| Formula | Symmetry | Theory | Magnetic moment per atom [μB/atom] |
|---|---|---|---|
| RbCrF6 | R-3, no. 148 | r2SCAN+rVV10 | 0.1 |